PET-OMat-S (machine-learned potential) gives GdCuAl4Ge2 (R-3m, #166) a C44 of 42.91 GPa, a ν_VRH of 0.248, a polycrystalline longitudinal elastic wave velocity v_l of 5.028 km/s, a v_t (polycrystal) of 2.912 km/s and an elastic-constant Debye temperature T_D of 358.8 K.
PET-OMat-S (machine-learned potential) predicts that Pb6SSe4Te (P3m1, #156) has a C44 of 35.53 GPa, a ν_VRH of 0.279, a polycrystalline longitudinal elastic wave velocity v_l of 3.057 km/s, a v_t (polycrystal) of 1.692 km/s and an elastic-constant Debye temperature T_D of 179.8 K.
MACE-MPA-0+D3(BJ) (machine-learned potential) gives Al6TeSe2S3 (P3m1, #156) a C44 of 11.02 GPa and a ν_VRH of 0.282.
MACE-MPA-0+D3(BJ) (machine-learned potential) gives Ga6As5Sb (P3m1, #156) a C44 of 29.14 GPa, a ν_VRH of 0.292, a Vickers hardness H_V from an empirical formula of 4.931 GPa, a polycrystalline longitudinal elastic wave velocity v_l of 4.567 km/s, a v_t (polycrystal) of 2.475 km/s and an elastic-constant Debye temperature T_D of 286.1 K.
PET-OMat-S (machine-learned potential) gives VIr4Ge3 (I4/mmm, #139) a C44 of 14.13 GPa and a ν_VRH of 0.418.
GFN1-xTB (tight binding) predicts that WPd8 (I4/mmm, #139) has a C44 of 58.29 GPa, a ν_VRH of 0.364, a polycrystalline longitudinal elastic wave velocity v_l of 4.234 km/s, a v_t (polycrystal) of 1.956 km/s and an elastic-constant Debye temperature T_D of 261.7 K.
GGA-PBEsol predicts that Cs2CuRhF6 (Fm-3m, #225) has a C44 of 30.11 GPa, a 50th-percentile optical transition energy of 1.321 eV and a ν_VRH of 0.422.
r²SCAN+rVV10 gives MoPt2Se5Te (P3m1, #156) a C44 of 16.80 GPa and a ν_VRH of 0.247.